Crystal  Symmetry  System  lab value  Method  Remark  Result
zinc-blende InP  F-43m  Rh on In's site  InP (F-43m): defect level above the valence band 0.73 eV (for Rh, single acceptor, substitutional on cation site, hole trap, approximate, deep level transient spectroscopy)  r2SCAN+rVV10 with HSE06 band edges  less sure for a partly filled d or f shell  donor level (+/0) above Ev 0.66 eV; donor level (+/0) below Ec 0.75 eV; acceptor level (0/-) above Ev 0.94 eV; acceptor level (0/-) below Ec 0.47 eV
alpha-quartz SiO2  P3_221, trigonal  N in an interstitial position, charge -1, atom: O with 1 N at 1.46 Å and 1 Si at 1.83 Å, part of the defect  -  PBEsol ΔSCF on r2SCAN geometries  such values missed their lab check  O 1s core-level shift (CLS) referenced to the ideal bulk crystal -2.03 eV
Al(CH3)3 adsorbed on the Rh(111) surface precovered with 6.0 × 10^14 Cl atoms/cm²  -  surface cell area 1.01 nm²  -  RPBE//rev-vdW-DF2  the same calculation in rev-vdW-DF2 missed its lab check on clean surfaces; the layer rearranges into a higher form than its reference, and a lower one may exist  chemisorption or physisorption energy (negative if bound) 0.25 eV; coverage-induced change in adsorption energy from the clean surface (positive if weaker) 1.11 eV
hydroxylated monoclinic HfO2(-111), with 2.3 terminal OH and 2.3 bridging OH per nm²  -  C atom (bonded to 3 H and C; one of 2 alike) of intact adsorbed iPrOH, coverage 0.76 per nm²  -  PBEsol ΔSCF on r2SCAN+rVV10 geometries  not checked against measurements  core-level C 1s binding-energy shift (relative to C bonded to 3 H and C in gaseous iPrOH) -0.60 eV